With r2SCAN+rVV10, we obtain for CaF₂(110) on Ca₂Nb₂O₇(110) an ideal work of separation of 0.990 J/m2, a d_min (film–substrate) of 2.11 Å and a dipole potential step across the interface of -0.907 eV.
With r2SCAN+rVV10, we obtain for Ta₂C(101̄0) on VNi₃(112) an ideal work of separation of 5.49 J/m2, a d_min (film–substrate) of 2.32 Å and a CPD of -0.812 eV.
Calculations on a Ni₃P(100)/AlInP₂(100) [zincblende (110)] stack with r2SCAN+rVV10 with HSE06 band edges (remark: this method failed a lab check: a barrier's change between two metals on one substrate) yield a ΦBn of 1.16 eV and a ΦBp of 1.03 eV.
Calculations on CoPt(100) on Bi₄Ge₃O₁₂(110) with r2SCAN+rVV10 yield a d_min (film–substrate) of 1.92 Å and a dipole potential step across the interface of -0.334 eV.
With r2SCAN+rVV10, we obtain for P63/mmc Er(10-10) on P63/mmc SrCuAs(11-20), fit 3 (remark: this method failed a lab check: work of separation) an ideal work of separation of 1.78 J/m2.
Calculations on the SrHfO₃/BaₓCa₁₋ₓSnO₃ (x = 0.5) heterojunction on SrZrO₃(001) with a dielectric-dependent hybrid + spin-orbit coupling (remark: this method failed a lab check: barrier for electrons) yield a conduction band offset (Ba₀.₅Ca₀.₅SnO₃ relative to SrHfO₃) of -2.80 eV.
Calculations on Zr₂Se(110) on AlAs(110) with r2SCAN+rVV10 (remark: this method failed a lab check: work of separation) yield an ideal work of separation of 2.05 J/m2.
Calculations on tetragonal GeO₂(100) on AuBr(001) with r2SCAN+rVV10 yield an ideal work of separation of 0.186 J/m2, a d_min (film–substrate) of 3.25 Å and a dipole potential step across the interface of 0.576 eV.